DFT results

| Formula | Case | Method | Remark | Hf-O bond length (min) [Å] | Longest Hf-O bond distance [Å] |
|---|---|---|---|---|---|
| bare monoclinic HfO2(001) | surface Hf atom (bonded to 6 O; 0.9 Å below the adsorbate-free surface's top heavy atom) beside intact adsorbed hexafluorobutadiene, coverage 0.95 per nm² | r2SCAN+rVV10 | the surface is metastable, as it has a lower form; at best metastable, as a reacted form is lower; a bond of the surface opens | 2.01 | 2.25 |